- pristine Cu(111), HfCl4 adsorbed on a full inhibitor layer of methanesulfonic acid (bound by MeSO3H → CH3SO3* + ½ H2; 5.4 per nm²), 1.48 nm² supercell: transition-state theory on rev-vdW-DF2//r2SCAN+rVV10 (remark: not checked against measurements; the reference layer relaxed to a lower form; with estimated vibrations) activation energy for molecular desorption from the Arrhenius equation at 250 °C 0.80 eV, 150 °C rate constant for desorption as the intact molecule, as log10(k/s⁻¹) 6.4, 250 °C rate constant for desorption as the intact molecule, as log10(k/s⁻¹) 8.3, 350 °C rate constant for desorption as the intact molecule, as log10(k/s⁻¹) 9.5
- amorphous SiO2 with 4.1 OH per nm², tricarbonyl(trimethylenemethane)ruthenium adsorbed on a full inhibitor layer of butyl(dimethylamino)dimethylsilane (bound by SiMe2(nBu)(NMe2) + H* → SiC6H15* + C2H7N; 2.1 per nm²), less one molecule per cell,, 1.45 nm² cell: transition-state theory on r2SCAN+rVV10 (remark: not checked against measurements; one patch of a glass that a learned potential made; the slab has a lower form; with estimated vibrations) activation energy for molecular desorption from the Arrhenius equation at 250 °C 0.57 eV, log10 A (s⁻¹), molecular desorption, 250 °C 17.6, 150 °C rate constant for desorption as the intact molecule, as log10(k/s⁻¹) 10.8, 250 °C rate constant for desorption as the intact molecule, as log10(k/s⁻¹) 12.1, 350 °C rate constant for desorption as the intact molecule, as log10(k/s⁻¹) 13.0